Calculations on C6H4O2²⁻ coordination to aqueous [Ru(C6H4O2)(H2O)4]⁺ forming [Ru(C6H4O2)2(H2O)2]⁻ with loss of 2 H2O (ligand, in any protonation state: catecholate) with PBE0-D3(BJ)/SMD//B3LYP-D4 with 12 explicit outer waters (remark: the same calculation in ωB97M-V/SMD missed its lab check; the method's mean absolute error on like measurements is 2.2 log units) yield a log10 of the stability constant at 25 °C of 19.7.

With ωB97M-V/SMD//B3LYP-D4, we obtain for the first activated complex in the rupture of the Ti-O bond of the TiO2 model cluster Ti(OH)3-OTi(OH)3 by the F⁻ anion in aqueous medium (3 further explicit waters, etchant at 1 mol/L, a path on which the metal first binds the new group; at this point: Ti-F forms) a WBI of the Ti–O bond to the leaving group of 0.87, an IAO partial charge of the central Ti of 1.49 e, an intrinsic atomic orbital (IAO) charge of the departing oxygen of -0.78 e and a Wiberg bond index of the forming Ti–F bond of 0.09.

Calculations on zinc blende AlN co-doped with 16.7% Ca and 16.7% Si on the cation sites (stress-free, Al32Ca8Si8N48 SQS supercell, one configuration) with LDA (remark: not checked against measurements) yield an a lattice parameter of 4.437 Å.

With rev-vdW-DF2, we obtain for the reaction W(CO)* → W* + CO* on W(110) (remark: this method missed its lab check) a transition-state energy relative to the adsorbed reactant of 0.12 eV.

Calculations on a Zn atom (neighbours O at 2.00, 2.00, 2.02 and 2.36 Å; nearest metal Zn at 2.73 Å; 2.25 Å from the defect) with the most spin in its sphere at an O vacancy (charge +1; the missing O was bonded to 4 Zn; nearest metals Zn at 1.8 Å, Zn at 2.2 Å, Zn at 2.2 Å, Zn at 2.5 Å and Zn at 3.3 Å) in a-GaZnO (Ga:Zn = 1:2) with LAK on r2SCAN geometries (remark: not checked against measurements; a learned potential made the glass; it may ionize in a larger cell; the isotropic part lacks core polarization; this form is never the stable one in HSE06) yield an A_iso(⁶⁷Zn) of 200 MHz, a zinc-67 principal hyperfine parameter A of smallest magnitude of 193 MHz, an intermediate-magnitude ⁶⁷Zn A-tensor principal component of 197 MHz and a ⁶⁷Zn hyperfine tensor eigenvalue of greatest magnitude of 210 MHz.

Calculations on the Al vacancy at the threading edge (a-type) dislocation in AlN in P63mc (Burgers vector 1/3⟨11-20⟩, line along [0001], glide plane (1-100), core structure: 4 ring, one defect per 10.0 Å of line) with dielectric-dependent r2SCAN hybrid on r2SCAN geometries (remark: the same calculation in r2SCAN missed its lab check in Si; may include the metastable core's own relaxation) yield a defect–dislocation binding energy at midgap E_F, q = -1 at the core and q = -2 in the bulk, positive for attraction of 4.64 eV.

With HSE06, we obtain for t-phase HfO2 (space group P42/nmc) with 18.8 cation% Ce (stress-free, Hf26Ce6O64 SQS supercell, one configuration) (remark: the same calculation in r2SCAN+rVV10 missed its lab check; the tetragonal cell is distorted, and is tetragonal only on average) a mean strain-clamped static permittivity, electronic plus ionic of 28.9, a lowest eigenvalue of the clamped static dielectric tensor of 24.6, an intermediate principal static dielectric constant at constant strain of 29.7 and a highest principal static k value at fixed strain of 32.4.

With PBE0-D3(BJ)//ωB97X-D3(BJ), we obtain for the gas-phase ion-pair formation e⁻ + SiMe2F2 → SiMeF2⁺ + CH3⁻ + e⁻ (remark: not checked against measurements) a thermodynamic energy threshold E_thr at 0 K of 11.85 eV.

Calculations on the reaction [C5H7O2]* + Hf(MeCp)2Me(OMe) → Me* + [C5H7O2]Hf(MeCp)2(OMe)* (Hf(MeCp)2Me(OMe) = methoxo(methyl)bis(methylcyclopentadienyl)hafnium) at a full inhibitor layer of acetylacetone (enol) (bound by Hacac → C5H7O2* + ½ H2; 2.7 per nm²) on clean copper (111) surface (1.48 nm² surface unit cell, gas-phase pressure of 10 Pa) with transition-state theory on rev-vdW-DF2//r2SCAN+rVV10 (remark: not checked against measurements; a product has no bond to the surface, and might desorb; from a constrained structure, not a true saddle; the true top may be higher; with estimated vibrations) yield a log10 of the site-normalised net rate (s⁻¹) at 150 °C, parallel reactions not considered of -10.1, a log10 of the site-normalised net rate (s⁻¹) at 250 °C, parallel reactions not considered of -8.8 and a log10 of the site-normalised net rate (s⁻¹) at 350 °C, parallel reactions not considered of -7.9.

With BEEF-vdW on rescaled rev-vdW-DF2 geometries, we obtain for F in place of one Co atom 0.1 Å below the Co/Si-terminated CoSi(100) surface (F relaxes off the site) (remark: the same calculation in rev-vdW-DF2 missed its lab check on pure metals; metastable, as the impurity lies lower away from the site) an E_seg (vs. equivalent site 4.3 Å deep, negative when this site is preferred) of -3.94 eV.

With r2SCAN+rVV10//rev-vdW-DF2, we obtain for SiH3Br adsorbed on Mo(110) (remark: the same calculation in rev-vdW-DF2 missed its lab check; some starts fell apart, so it may be short-lived) a chemisorption or physisorption energy (negative if bound) of -2.87 eV and a formation energy relative to SiH4(g), HBr(g) and H2(g) of -3.65 eV.

With PW6B95-D3(BJ)//ωB97X-D3(BJ), we obtain for the addition channel of the gas-phase WOCl4 + HI reaction leading to W(OH)Cl4I (remark: not checked against measurements) an enthalpy of reaction at 298 K of 30.1 kJ mol⁻¹.